RPBE predicts that the (102̄) facet of SnNiLi (space group P2₁/m) has an E_ad of H using RPBE of -0.69 eV.
r2SCAN predicts that Zr2Ti6N8Te (space group Cmmm) has a formation energy per atom of -1.76 eV atom⁻¹.
r2SCAN, with faces that a learned potential relaxed and DFT didn't predicts that monoclinic NiP₂ has a formation energy of a 5 nm nanoparticle from MLIP-relaxed slabs (no DFT relaxation) of -0.222 eV atom⁻¹.
PBEsol gives the (101) facet of Cu₄O₅ (space group P4̄m2) an E_surf of 0.67 J/m2.